The band of the Si-O stretch of OH bonded to Si (mixed with the bend of OH bonded to Si; motion of the slab's own bonds; the higher in wavenumber of 2 such; 2 modes per cell) at the reacting site after the step O-H* + Si(nPr)(OMe)3 → O-Si(OMe)3* + C3H8 on amorphous SiO2 with 4.1 OH per nm² (1.5 nm² cell) was studied in DFT-PBEsol (remark: one small patch, and a learned potential made the glass; the product may have lower forms), where its average bond length for the stretching mode equals 1.615 angstrom.